tantalum hemicarbide (P-3m1, no. 164), Zn diffusion via vacancies, substitutional on the Ta site, paired with V_Ta by optB86b-vdW on r²SCAN geometries (remark: not checked against measurements; activation energies built on it missed their lab check) → Em in the (001) plane 3.46 eV, Em (3D), upper bound 5.46 eV, energy of the highest solute–vacancy exchange transition state above the lowest-energy solute–vacancy pair 1.53 eV